r2SCAN meta-GGA run on gadolinium oxyfluoride [P4/nmm] finished: energy offset ΔE to the next same-spin valence band = 0.10 eV
r2SCAN meta-GGA run on Sc3Sb2P [Fddd] finished: mean Bader charge on scandium atoms = 1.62 e, mean Bader charge on antimony atoms = -1.52 e, mean Bader charge on phosphorus atoms = -1.83 e
r2SCAN meta-GGA run on Th [Im-3m] finished: average volume of thorium atoms by Bader partitioning = 32.5 Å^3
r2SCAN meta-GGA run on AgPd14Mg [Amm2] finished: magnetization = 0.19 T, degree of spin polarisation at the Fermi energy = -57 %
r2SCAN meta-GGA run on V4SiC2As [P-6m2] finished: L* (CIELAB colour) = 78, colour parameter a* = 0.00, yellowness (b*) = 10, C* value in CIELAB color space = 10
r2SCAN meta-GGA run on Zn2Au6Cr [P-1] finished: dNN(Au–Zn) = 2.68 Å, dNN(Cr–Au) = 2.78 Å
r2SCAN+rVV10 run on C16H17NSi [P21/m] finished: hole effective mass along [010] = 4.2 m_0, hole mass 13° off [101] = 7.8 m_0, hole mass 21° off [10−1] = 23 m_0
r2SCAN meta-GGA run on PtHf6Se2 [P-62m] finished: shear modulus G = 61.6 GPa, Young modulus = 161 GPa, Poisson's coefficient ν = 0.31, ρ_calc = 13.5 g/cm3, modulus of hydrostatic compression = 141 GPa, universal anisotropy index (5G_V/GR + KV/KR − 6) = 0.13
r2SCAN+rVV10 run on PaSe2I2 [C2/m] finished: magnetization = 0.065 T
r2SCAN meta-GGA run on In4PdCa [Pmma] finished: dNN(Pd–In) = 2.65 Å, dNN(Ca–Pd) = 3.06 Å
r2SCAN meta-GGA run on CeIrSi2 [Cmcm] finished: reflectance at 450 nm = 42 %, reflectance at 550 nm = 54 %, reflectance at 633 nm = 57 %, reflectance at 650 nm = 57 %
r2SCAN meta-GGA run on In5CoCa [P4/mmm] (remark: metallic, and in good metals electrons carry most of the heat) finished: bulk/shear modulus ratio = 1.66, longitudinal wave speed cL = 3.82 km s⁻¹, speed of sound (transverse waves) = 2.21 km s⁻¹, Debye sound velocity vD = 2.45 km s⁻¹, TD = 258 K, glass limit of κ_lat = 0.57 W m⁻¹ K⁻¹
r2SCAN meta-GGA run on Rh6Ti5Hf [Immm] finished: bulk resistivity times mean free path along the axis where the product is largest = 22.2 ×10⁻¹⁶ Ω m²
r2SCAN meta-GGA run on AuTaTiC [R3m] finished: density of states at the Fermi level with spin-orbit coupling = 0.25 per eV per atom
r2SCAN+U+rVV10 run on MnTlKBr4 [P21/m] finished: net spin moment = 0.00 μB per atom
r2SCAN meta-GGA run on TmNdS3 [P21/m] finished: bulk/shear modulus ratio = 2.01, longitudinal wave speed cL = 4.82 km s⁻¹, speed of sound (transverse waves) = 2.64 km s⁻¹, Debye sound velocity vD = 2.94 km s⁻¹, TD = 309 K, glass limit of κ_lat = 0.70 W m⁻¹ K⁻¹
r2SCAN meta-GGA run on Pt3HfY2Si4 [P-4m2] finished: density of states at the Fermi level with spin-orbit coupling = 0.33 per eV per atom, binding energy per atom relative to free atoms (SOC included) = 5.90 eV atom⁻¹
r2SCAN meta-GGA run on HfMnRh2 [P4/mmm] finished: average volume of hafnium atoms by Bader partitioning = 12.4 Å^3, average volume of manganese atoms by Bader partitioning = 11.5 Å^3, average volume of rhodium atoms by Bader partitioning = 19.2 Å^3
HSE06 hybrid DFT run on PtSe2 [R-3m] finished: calculated VBM–CBM gap = 0.43 eV [lab value: PtSe2 (1T, P-3m1): band gap = 0.62 eV (film, bilayer, scanning tunneling spectroscopy)]
r2SCAN+U run on RhFeMgO4 [P4122] finished: energy above the convex hull = 6 meV/atom, ρ_calc = 5.36 g/cm3
r2SCAN meta-GGA run on RuCaO4 [P-1] finished: principal EFG component Vzz at the Ca site = 1.73 ×10²¹ V/m², Ca quadrupolar asymmetry parameter ηQ = 0.81, magnitude of the Ca quadrupole coupling constant = 1.71 MHz, highest NQR transition frequency for Ca = 0.340 MHz, principal EFG component Vzz at the Ru site = 9.86 ×10²¹ V/m², Ru quadrupolar asymmetry parameter ηQ = 0.84
r2SCAN+rVV10 run on Sr2GeCl6 [P21/c] finished: cell volume per atom = 26.0 Å³ per atom
r2SCAN+SOC run on ZrIrBi [F-43m] finished: ΔSO = 0.71 eV, spin splitting of the valence band = 0.00 meV, CB spin splitting = 0.00 meV
r2SCAN+rVV10 run on La3P2Se [P-3m1] finished: ΔEf = -2.04 eV atom⁻¹